First-principles data

[DFT-PBEsol] L12 NiPt3 (space group Pm-3m), Zn substituting for Pt, 8.33% Zn (remark: doubtful): total spin moment per cell = 4.068 Bohr magnetons
[DFT-PBEsol] monoclinic caesium hydrogen sulphate, N_{O} (site 3 of 4), 1/16 substitution: total spin moment per cell = 1 Bohr magnetons
[DFT-PBEsol] rhombohedral AlIn2Sc2N5 (space group R3m, no. 160), neutral v_{In} (site 2 of 2), 40-atom simulation cell (remark: doubtful): total spin moment per cell = 0.364 Bohr magnetons, max. atomic spin moment ms = 0.130 Bohr magnetons
[AM05] 4H-ZnS (space group P63mc), neutral H interstitial, 32-atom cell (remark: doubtful: the moment doesn't fit the electron count, so bands are partly filled on this k-mesh): total spin moment per cell = 0.890 Bohr magnetons, max. atomic spin moment ms = 0.192 Bohr magnetons
[DFT-HSE06] monoclinic GeSi2 (space group Cm, no. 8), neutral v_{Si} (site 3 of 8), 36-atom simulation cell: total spin moment per cell = 0.000 Bohr magnetons, max. atomic spin moment ms = 0.003 Bohr magnetons
[DFT-r2SCAN] rhombohedral TaLi2SbO6 (space group R3, no. 146), neutral v_{Sb}, 40-atom simulation cell: total spin moment per cell = 5 Bohr magnetons, max. atomic spin moment ms = 0.865 Bohr magnetons
[PW91] ScInN2 (space group R-3m), Ge substituting for N, 1 in 14 (remark: doubtful): total spin moment per cell = 0.478 Bohr magnetons, max. atomic spin moment ms = 0.137 Bohr magnetons
[r²SCAN+D4] willemite-II trisilicon tetranitride, C_{N}, 1/16 substitution: total spin moment per cell = 1 Bohr magnetons, max. atomic spin moment ms = 0.386 Bohr magnetons
[DFT-r2SCAN] rhombohedral CrNaSe2 (space group R-3m, no. 166), Ca_{Na}, 1/7 substitution: total spin moment per cell = 22 Bohr magnetons, max. atomic spin moment ms = 3.298 Bohr magnetons
[r²SCAN0] WZ aluminium arsenide, Sn_{Al}, 1/24 substitution (remark: doubtful): total spin moment per cell = 1 Bohr magnetons
[DFT-PBEsol] orthorhombic AlGaInP3 (space group Imm2, no. 44), Ge_{P} (next to 2 Al and 2 In), 1/15 substitution (remark: doubtful): total spin moment per cell = 0.426 Bohr magnetons, max. atomic spin moment ms = 0.047 Bohr magnetons
[PBE+D3(BJ)] hexagonal Ga2TeSe (space group P-6m2, no. 187), As_{Te}, 1/8 substitution (remark: doubtful: the moment doesn't fit the electron count, so bands are partly filled on this k-mesh): total spin moment per cell = 0.773 Bohr magnetons, max. atomic spin moment ms = 0.055 Bohr magnetons
[PBEsol+D3(BJ)] monoclinic Al4GaP3As2 (space group Cm, no. 8), neutral As_{i}, 30-atom simulation cell (remark: doubtful): total spin moment per cell = 0.409 Bohr magnetons, max. atomic spin moment ms = 0.126 Bohr magnetons
[DFT-PBE] scheelite-type KO4I, neutral v_{K}, 24-atom simulation cell: total spin moment per cell = 1 Bohr magnetons, max. atomic spin moment ms = 0.096 Bohr magnetons
[PBE+D3(BJ)] trigonal Al3GaN4 (space group P3m1, no. 156), neutral v_{Al} (site 2 of 3), 32-atom simulation cell (remark: doubtful: the moment doesn't fit the electron count, so bands are partly filled on this k-mesh): total spin moment per cell = 1.847 Bohr magnetons, max. atomic spin moment ms = 0.374 Bohr magnetons
[DFT-PBE] rhombohedral lithium indate (space group R-3m, no. 166), As_{O}, 1/14 substitution: total spin moment per cell = 1 Bohr magnetons, max. atomic spin moment ms = 0.428 Bohr magnetons
[DFT-PBEsol] tetragonal Na2KAsO4 (space group I-42m, no. 121), Si_{As}, 1/4 substitution: total spin moment per cell = 1 Bohr magnetons, max. atomic spin moment ms = 0.184 Bohr magnetons
[DFT-r2SCAN] monoclinic HgCd4S5 (space group Cm, no. 8), Cl_{S} (site 3 of 5), 1/15 substitution (remark: doubtful): total spin moment per cell = 0.051 Bohr magnetons, max. atomic spin moment ms = 0.004 Bohr magnetons
[SCAN] chalcopyrite zinc silicon diarsenide, neutral v_{As}, 32-atom simulation cell: total spin moment per cell = 0.970 Bohr magnetons, max. atomic spin moment ms = 0.117 Bohr magnetons
[DFT (LDA)] calcite-type iron(III) borate, Zn_{Fe}, 1/8 substitution: total spin moment per cell = 4 Bohr magnetons, max. atomic spin moment ms = 4.022 Bohr magnetons
[DFT-PBEsol] cubic PbCoNb (space group F-43m, no. 216), Mo_{Nb}, 1/8 substitution (remark: doubtful): total spin moment per cell = 0.246 Bohr magnetons, max. atomic spin moment ms = 0.025 Bohr magnetons
[DFT-r2SCAN] PtS2 (space group P-3m1), Cl substituting for S, under -0.8% of biaxial strain in the (0001) plane, 1 in 18 (remark: doubtful): total spin moment per cell = 0.481 Bohr magnetons, max. atomic spin moment ms = 0.066 Bohr magnetons
[DFT-PBEsol] tetragonal Ti2CaSrO6 (space group I-42m, no. 121), neutral v_{O} (site 2 of 2), 40-atom simulation cell (remark: doubtful: the moment doesn't fit the electron count, so bands are partly filled on this k-mesh): total spin moment per cell = 0.632 Bohr magnetons, max. atomic spin moment ms = 0.048 Bohr magnetons
[DFT-PBEsol] CrTa3Se8, As_{Se} (site 3 of 4) in a sheet, 1/24 substitution (remark: doubtful): total spin moment per cell = 4.382 Bohr magnetons